r2SCAN on HSE06 geometries run on diamond cubic Si [Fd-3m], Al on Si's site next to a vacancy of Si, charge -1, spin 1, about D3d symmetry, nucleus: Si with 4 Si at 2.34 to 2.36 Å, 2.35 Å from the atom with the most spin, mean of 12 alike (remark: the ground state is unsure) finished: net unpaired spin inside the atomic Voronoi polyhedron = 0.019 electrons
DD-PBE0 on HSE06 geometries run on HfZrO4 [Pc], vacancy of Zr, polar orthorhombic phase, Hf and Zr in alternate (001) planes, charge -1, spin 1/2, about C1 symmetry, nucleus: Hf with 7 O at 2.05 to 2.32 Å, 4.18 Å from the atom with the most spin (remark: the state is in doubt) finished: net unpaired spin inside the atomic Voronoi polyhedron = 0.000 electrons
r2SCAN on HSE06 geometries run on 4H-SiC [P63mc], Ge on Si's site next to interstitial H, 4H polytype, charge 0, spin 1/2, on the quasi-cubic site of Si, about Cs symmetry, nucleus: C with 4 Si at 1.89 to 1.91 Å and 1 H at 2.09 Å, 2.09 Å from the atom with the most spin (remark: this charge is never the stable one) finished: net unpaired spin inside the atomic Voronoi polyhedron = 0.043 electrons
PBEsol on HSE06 geometries run on monoclinic hafnium oxide, Fe interstitial (Feᵢ), charge +3, spin 3/2, about Ci symmetry, nucleus: Hf with 7 O at 2.04 to 2.29 Å, 3.8 Å from the atom with the most spin, mean of 2 alike finished: net unpaired spin inside the atomic Voronoi polyhedron = 0.003 electrons
PBEsol on HSE06 geometries run on β-silicon nitride, P-for-Si substitution (PSi), charge 0, spin 1/2, about C1 symmetry, nucleus: Si with 4 N at 1.72 to 1.74 Å, 3.13 Å from the atom with the most spin (remark: this charge is never the stable one) finished: net unpaired spin inside the atomic Voronoi polyhedron = 0.031 electrons
PBEsol on HSE06 geometries run on alpha-quartz silica, P–O complex (P_Si–Oᵢ), charge 0, spin 1/2, about C2 symmetry, nucleus: Si with 4 O at 1.61 Å, 3.39 Å from the atom with the most spin finished: net unpaired spin inside the atomic Voronoi polyhedron = 0.000 electrons
r2SCAN on HSE06 geometries run on zinc-blende SiGe [F-43m], interstitial B, an ordered alloy, charge 0, spin 1/2, about Cs symmetry, nucleus: Si with 1 B at 1.96 Å and 3 Ge at 2.38 to 2.47 Å, 2.92 Å from the atom with the most spin (remark: this charge is never the stable one) finished: net unpaired spin inside the atomic Voronoi polyhedron = 0.016 electrons
HSE06 hybrid DFT run on baddeleyite (zirconia), Cu-for-Zr substitution (CuZr), charge 0, spin 1/2, about C1 symmetry, nucleus: Zr with 7 O at 2.05 to 2.28 Å, 2.11 Å from the atom with the most spin finished: net unpaired spin inside the atomic Voronoi polyhedron = -0.009 electrons, s contribution to the site's PAW-sphere spin magnetisation = -0.003 electrons, p-projected spin magnetization within the atom's PAW sphere = -0.001 electrons, N_d↑ − N_d↓ in the atom's PAW sphere = -0.009 electrons, f-orbital spin population in the atom's PAW sphere = 0.001 electrons